Simulation summary

| formula | space group | system | functional | remark | result |
|---|---|---|---|---|---|
| planar-constrained hexagonal h-AlN with 6.25% of the cations replaced by B | - | cell and ions relaxed to zero stress, single Al45B3N48 SQS cell | r2SCAN+rVV10 | - | effective number of nearest neighbors of Al 4.4; average length of bonds to Al 1.926 Å; effective number of nearest neighbors of B 3.0; average length of bonds to B 1.567 Å; effective number of nearest neighbors of N 3.9; average length of bonds to N 1.868 Å |
| gaseous PtOCl2 | - | name: dichlorooxoplatinum | PBE0-D3(BJ)//ωB97X-D3(BJ) | not checked against measurements | anion vertical detachment energy 3.92 eV |
| the reaction MoO2Cl2* → MoO2Cl* + Cl* on Si-terminated tetragonal MoSi2(112) precovered with 4.8 Cl per nm² | - | 1.24 nm² cell | RPBE//rev-vdW-DF2 | the surface itself rearranges; the layer rearranges into a higher form than its reference, and a lower one may exist; the reactant is unbound in this method, so this means little | reaction barrier measured from the adsorbed reactant 0.07 eV |
| polar o-HfO2 co-doped on the cation sublattice with La (6.25%) and W (3.12%) | - | 0 GPa, one Hf29La2WO64 quasirandom supercell, lowest of the unconstrained ferroelectric switching paths found, 32 formula units | HSE06 on r2SCAN+rVV10 geometries | not checked against measurements | ferroelectric switching energy barrier 31.7 meV per formula unit |
| a 4-atom Co cluster on TiN(111), with a full layer of F in the places of the next N | - | lowest flat-lying form | r2SCAN+rVV10 | an idealized termination | min. d(Co–Co), intracluster 2.28 Å; min. distance to a surface fluorine atom 2.15 Å; total Bader charge of the cluster 0.45 e; sum of the Hirshfeld spin moments of the cluster atoms 9.5 Bohr magnetons; cluster adhesion energy referenced to the unrelaxed gas-phase cluster in its supported shape (positive means bound) 0.69 eV |
| 2H-WSe2 | P6_3/mmc | defect pair of an O-for-Se substitution and a vacancy on the W sublattice (OSe–VW), 2H polytype, at the measured lattice, charge 0, Cs symmetry, local vibrational mode: the 3rd highest of 4 | r²SCAN | the ground state's spin is unsure; may lie within the host's longitudinal optical band | mode kinetic energy fraction on the defect O 0.83; kinetic energy fraction of the mode localized on a Se atom near the defect 0.06; squared amplitude of the normalized mass-weighted eigenvector on a W atom 1.96 Å from the defect O 0.03; squared amplitude of the normalized mass-weighted eigenvector on a W atom 1.95 Å from the defect O 0.03; inclination to the c axis of the motion of the oxygen atom in the defect 56 ° |
| beta-Ga2O3 | C2/m | Ti on Ga's site next to a vacancy of Ga, charge 0, spin 1, on the Ga site with 4 O at a mean 1.84 Å and the Ga site with 4 O at a mean 1.84 Å, about C2h symmetry, nucleus: Ga with 4 O at 1.83 to 1.86 Å, 4.28 Å from the atom with the most spin, mean of 2 alike | DD-PBE0 on HSE06 geometries | the isotropic part lacks core polarization | Fermi contact term for ⁶⁹Ga -1.92 MHz; dipolar hyperfine coupling T(⁶⁹Ga) (A∥ = A_iso + 2T) 0.15 MHz |
| amorphous In-Ga-Zn oxide (In:Ga:Zn = 2:1:1) | - | O atom (bonded to 2 In and 1 Ga; 3.41 Å from the defect) at an O vacancy (charge +2; the missing O was bonded to 2 In, 1 Ga and 1 Zn; nearest metals In at 2.1 Å, Zn at 2.4 Å, Ga at 2.4 Å, In at 2.7 Å and In at 3.5 Å) | HSE06 on r2SCAN geometries | such values missed their lab check; a learned potential made the glass; the structure isn't a minimum in HSE06 | C_Q (e²qQ/h) of ¹⁷O 5.47 MHz |
| SiH2Cl2 on Ni-terminated delta-Ni2Si(100) (axes b < a < c) | - | - | RPBE//rev-vdW-DF2 | the same calculation in rev-vdW-DF2 missed its lab check | surface binding energy of the adsorbate, Eb (negative if bound) -1.02 eV; formation energy referenced to gas-phase HCl, SiH4 and H2 -2.44 eV |
| bare w-ZnO(10-10) | - | surface Zn atom (bonded to 3 O, and to Cl of the adsorbate; level with the adsorbate-free surface's top heavy atom; one of 4 alike) beside the adsorbed product of the step HfCl4 → HfCl3* + Cl*, adsorption density 0.75 nm⁻² | PBEsol ΔSCF on r2SCAN+rVV10 geometries | its lab check passed, but had no case like this; its calibration, in a metal, may not carry over; the product may have lower forms | Zn 2p3/2 binding energy (referenced to the vacuum level of the adsorbate-free surface, calibrated to one measured line) 1026.43 eV |
| formation of [Si(C3H2O4)2(OH)(H2O)]⁻ and H2O from [Si(C3H2O4)(OH)3]⁻ and C3H4O4 in aqueous media | - | ligand, in any protonation state: malonate | PBE0-D3(BJ)/SMD//B3LYP-D4 with 12 explicit outer waters | not checked against measurements, and ωB97M-V/SMD's mean absolute error on binding constants is 1.8 log units | decadic logarithm of Keq at 25 °C 1.7 |
| a-In–Ga–Zn–O with cation ratio In:Ga:Zn = 1:1:4 | - | O atom (of those within 4 Å) whose 1s level changes most at an O vacancy holding one H (charge +1) | HSE06 ΔSCF on r2SCAN geometries | not checked against measurements; a learned potential made the glass; some sites include a lasting rearrangement of the glass | 1σ spread of the O 1s core-level binding-energy shift over 12 sites 0.43 eV |
| Si | - | defect pair of Au at a substitutional site and the H interstitial (Au_Si–H_i), charge 0, spin 1, about Cs symmetry, nucleus: Au with 1 H at 1.71 Å and 4 Si at 2.36 to 2.55 Å, part of the defect and with the most spin | HSE06 | the ground state is unsure | net unpaired spin inside the atomic Voronoi polyhedron 0.312 electrons; s-orbital spin population in the atom's PAW sphere -0.005 electrons; local p-channel spin population (PAW-sphere projection) 0.156 electrons; d-orbital spin population in the atom's PAW sphere 0.066 electrons |
| the gas-phase dissociative electron attachment e⁻ + MoFCl2 → MoFCl + Cl⁻ | - | - | B2GP-PLYP-D3(BJ)//ωB97X-D3(BJ) | not checked against measurements | Eth (thermochemical, 0 K) 0.57 eV |
| two-atom system of uncharged Al and Cl in free space | - | lowest state found, a positive value means Cl is the positive end of the dipole | scalar-relativistic r2SCAN | - | electric dipole moment at an internuclear distance of 1.5 Å 2.01 D; electric dipole moment at an internuclear distance of 1.6 Å 1.65 D; electric dipole moment at an internuclear distance of 1.8 Å 0.69 D |
| single Al atom on freestanding 1H-MoSe2 monolayer with an Se divacancy formed by removing the top and bottom Se atoms of one column | - | transition-state structure for through-plane migration across the sheet | r2SCAN+rVV10 | - | perpendicular distance from the mid-plane of the sheet 1.18 Å; QTAIM charge of Al 1.24 e; Hirshfeld atomic spin moment, Al 0.01 Bohr magnetons; total spin magnetic moment 1 Bohr magnetons; closest Al–Mo distance 2.44 Å; energy cost of deforming the sheet 3.39 eV |
| neutral complex [Hf(SO4)2(H2O)4] in water | - | dodecahedral, singlet, ligand bound by 4 sulfuryl O; ligand, in any protonation state: sulfate | ωB97M-V/SMD//B3LYP-D4 with no outer waters | - | orbital energy of the HOMO -10.573 eV; lowest unoccupied molecular orbital (LUMO) energy (state may be diffuse) 0.476 eV; solvation energy from a continuum solvent model -413.2 kJ mol⁻¹; net dipole moment 28.34 D |
| zinc-blende SiGe | F-43m | Fe-for-Si substitution (FeSi), atomically ordered alloy, net magnetization 5 μB/cell (q = -1), 4 μB/cell (q = -2) | r²SCAN | one charge would lose its carrier to a band; this method missed its lab check | (-/2-) defect level above the top of the valence band 0.87 eV; (-/2-) defect level below the bottom of the conduction band -0.09 eV |
| ZrNiGa | P-62m | r2SCAN structure | PBEsol + Boltzmann transport with a constant mean free path | the same calculation in r2SCAN missed its lab check; so anisotropic that a polycrystal's value can lie far from the mean | low-field Hall coefficient R0 for H ∥ a at T = 295 K -1.76 ×10⁻¹⁰ m³/C; weak-field ordinary Hall constant at 295 K for a c-axis field (positive if hole-like) 53.2 ×10⁻¹⁰ m³/C; orientation-averaged normal Hall coefficient at 295 K (low field, negative for n-type conduction) 16.6 ×10⁻¹⁰ m³/C |
| CHOH adsorbed on Al/Ir-terminated IrAl(110) | - | - | rev-vdW-DF2 | - | shortest C-Ir distance (adsorbate C, surface Ir) 1.94 Å; C–H bond length in the adsorbate 1.10 Å; C–O bond length in the adsorbate 1.32 Å; O–H bond length in the adsorbate 1.00 Å |
| two-atom system of uncharged K and Ba in free space | - | lowest electronic state identified | scalar-relativistic r2SCAN | - | energy separation of the two lowest-lying electronic configurations found at an internuclear distance of 0.25 Å 0.08 eV; energy separation of the two lowest-lying electronic configurations found at an internuclear distance of 0.3 Å 1 eV; energy separation of the two lowest-lying electronic configurations found at an internuclear distance of 0.45 Å 0.52 eV; energy separation of the two lowest-lying electronic configurations found at an internuclear distance of 0.5 Å 0.98 eV; energy separation of the two lowest-lying electronic configurations found at an internuclear distance of 0.9 Å 0.29 eV; energy separation of the two lowest-lying electronic configurations found at an internuclear distance of 1 Å 0.46 eV |
| Cu(CH3N(CH3)CH2C(CH3)O)(dmap) adsorbed on Cu(111) | - | dmap: 1-dimethylamino-2-propoxide | rev-vdW-DF2 | - | minimum Cu-Cu bond length between adsorbate and surface 2.42 Å; shortest O-Cu distance (adsorbate O, surface Cu) 2.02 Å; longest C-C bond length in the adsorbate 1.53 Å; longest C-O bond length in the adsorbate 1.43 Å; Cu–N bond length in the adsorbate 2.12 Å; longest C-N bond length in the adsorbate 1.48 Å |
| PH3 adsorbed on Ge(100)-(2×1), with one H on each dimer atom | - | coverage 0.78 per nm², intact | r2SCAN+rVV10 | - | smallest interatomic distance between non-bonded adsorbate P and surface H atoms 2.92 Å; largest adsorption-induced change in P-H bond length -0.002 Å |
| a-InGaZnO (In:Ga:Zn = 2:1:3) with one O atom replaced by N | - | at an O site originally bonded to In at 2.05 Å, Zn at 2.16 Å, In at 2.28 Å, In at 2.29 Å, Fermi level at the conduction band minimum, against ½N2 and ½O2 | r²SCAN | a learned potential made the glass; not checked against measurements, and a related check on crystals missed; a single hole may be bound too weakly; one site in one model | E_form, charge state 0 4.72 eV |
| gas-phase reaction CdMe2 + NH3 → CdMe(NH2) + CH4 | - | - | transition-state theory on ωB97M-V//PBE0-D3(BJ) | not checked against measurements; a structure keeps a stray imaginary mode; the barrier from the reactants' complex may be much higher | log10 of the effective first-order rate constant in s⁻¹ for 100 Pa of coreactant at 200 °C -9.7; log10 of the effective first-order rate constant in s⁻¹ for 100 Pa of coreactant at 300 °C -7.3; log10 of the effective first-order rate constant in s⁻¹ for 100 Pa of coreactant at 400 °C -5.6 |
| a-In–Ga–Zn–O with cation ratio In:Ga:Zn = 3:2:1 | - | O atom (bonded to 3 Ga; 2.71 Å from the defect) at an O vacancy (charge 0; the missing O was bonded to 2 In and 2 Ga; nearest metals In at 2.1 Å, In at 2.1 Å, Ga at 2.1 Å, Ga at 2.4 Å and In at 3.5 Å) | r²SCAN | not checked against measurements; a learned potential made the glass; with the core hole its sign may differ | initial-state O 1s binding energy relative to the average for oxygen in the defect-free film 0.79 eV; initial-state contribution to the O 1s binding energy shift, referenced to the same atom with no defect present 0.34 eV |
| gaseous Ru(Si(OH)3)Cp | - | - | ωB97X-D3(BJ) | - | magnitude of the dipole moment 1.32 D |
| (NH2 + H)/GaN(10-10) at full coverage (one NH2 atop each surface Ga, one H atop each surface N) | - | band of the Ga-N stretch of NH2 bonded to Ga (mixed with the antisymmetric Ga-N stretch of NH bonded to three Ga; skeletal bend at NH bonded to three Ga; 6 modes per cell), 1.0 nm² per periodic cell | r2SCAN+rVV10 | - | mean internuclear distance r of the bonds taking part in the stretch 1.891 Å; interatomic force constant along the bond axis, from the Cartesian Hessian 13.5 eV/Å²; relative weight of the specified vibration in the band 67 % |
| conversion of singlet octahedral [La(OH)4(H2O)2]⁻ to singlet trigonal bipyramidal [La(OH)4(H2O)]⁻ in aqueous solution | - | water gained or lost referenced to the liquid | ωB97M-V/SMD//B3LYP-D4 with 12 explicit outer waters and a learned potential's vibrations | not checked against measurements; unsure by about 10 kJ/mol | change in standard Gibbs free energy at 25 °C 15.0 kJ mol⁻¹ |
| zircon-type HfSiO4 | - | vacancy on the Hf sublattice (VHf), charge -3, spin 1/2, about Cs symmetry, nucleus: O with 1 Si at 1.61 Å and 2 Hf at 2.13 to 2.30 Å, 2.74 Å from the atom with the most spin, mean of 2 alike | DD-PBE0 on HSE06 geometries | this charge is never the stable one | ¹⁷O isotropic hyperfine coupling constant -1.12 MHz; ¹⁷O dipolar hyperfine coupling T (A∥ = a_iso + 2T) -4.00 MHz; net unpaired spin inside the atomic Voronoi polyhedron 0.019 electrons |
| pristine C54-TiSi2(001) | - | reaction HfCl4 → HfCl3* + Cl* at a full inhibitor layer of trimethoxy(propyl)silane (bound by Si(nPr)(OMe)3 → SiC5H13O2* + CH3O*; 1.3 per nm²), in-plane cell area 1.57 nm² | rev-vdW-DF2//r2SCAN+rVV10 | not checked against measurements; the inhibitors move aside, over an unknown barrier; the slab has a lower form | ΔEr for forming the adsorbed products from the non-interacting reactants -2.79 eV |
| gaseous MoF5(SMe) | - | name: pentafluoro(methanethiolato)molybdenum | ωB97M-V without VV10//ωB97X-D3(BJ) | not checked against measurements | static isotropic electronic polarizability α_iso 12.9 Å3 |